Compound	Space group	Theory	Modulus of elasticity in shear [GPa]	Elastic modulus [GPa]	measured
Au1 Bi1 Pd4	C2/m, monoclinic	DFT (LDA)	35	100	-
Au4 Ba1 Ga4	P4<sub>2</sub>/nmc, tetragonal	DFT (r2SCAN)	15	43	-
S2 Se1 Zn3	Cc, monoclinic	r²SCAN+rVV10	33	87	-
LiTbSe2	R-3m	DFT (r2SCAN)	27	67	-
Al1 B2	P6/mmm, hexagonal	DFT (r2SCAN)	126	311	Young's modulus = 500 GPa (single crystal, platelets, tensile, in platelet plane)
ZnTiNb2O8	P2	DFT (r2SCAN)	63	169	-
S2 Te1 Y4	R-3m, rhombohedral	r²SCAN+rVV10	36	92	-
Mo2 O8 Sc1 Tl1	P-3m1, trigonal	r²SCAN+rVV10	20	51	-
SrCaZn	Pnma	DFT (r2SCAN)	9	23	-
Cd1 Hg2 S4 Zn1	I-42m, tetragonal	DFT (r2SCAN)	19	52	-
Pd2 Si1 Tm1	Pnma, orthorhombic	DFT (r2SCAN)	55	147	-
O8 Sn3 Ti1	Cmmm, orthorhombic	DFT (r2SCAN)	103	266	-
Ba1 S4 Sn3	Pm, monoclinic	DFT (r2SCAN)	21	53	-
Sc3Pt2	I4/mmm	r²SCAN+rVV10	46	121	-
Cs2 Sn1 Te4 Zn1	I-42m, tetragonal	r²SCAN+rVV10	11	29	-
Li4 Sn3	Immm, orthorhombic	DFT (r2SCAN)	21	52	-
Bi2 Mn1 Se4	C2/m, monoclinic	r²SCAN+rVV10	17	45	-
As4 Si2 Sr3	C2/c, monoclinic	DFT (r2SCAN)	32	78	-
Pt4 Rh4 V1	I4/mmm, tetragonal	DFT (r2SCAN)	134	346	-
Al9 Co3 Y2	Cmcm, orthorhombic	DFT (r2SCAN)	85	206	-
Ca2 Na5	R-3m, rhombohedral	DFT (r2SCAN)	5	12	-
full-Heusler Co<sub>2</sub>MnSn	-	DFT (r2SCAN)	92	235	-
Ga1 O1 Ti3	Cmcm, orthorhombic	DFT (r2SCAN)	82	211	-
C1 Ni2 W4	Fd-3m, cubic	DFT (r2SCAN)	155	403	-
Ni4 Sc1 Zn8	I4/mmm, tetragonal	DFT (r2SCAN)	57	150	-
C3 Nb2 Ti1	C2/m, monoclinic	DFT (r2SCAN)	212.2	514	-
As1 Pd4 Sb1	Cmc2<sub>1</sub>, orthorhombic	r²SCAN+rVV10	37	103	-
Cu1 Fe2 O12 V3	P-1, triclinic	r²SCAN+U	34	88	-
Mo1 Ta1 Te4	Pmn2<sub>1</sub>, orthorhombic	r²SCAN+rVV10	21	56	-
Ba2ZnN2	I4/mmm	DFT (r2SCAN)	25	65	-
Al1 P3 Si1	Pnma, orthorhombic	DFT (r2SCAN)	68	164	-
ScNiGa2	Cmcm	DFT (r2SCAN)	69	174	-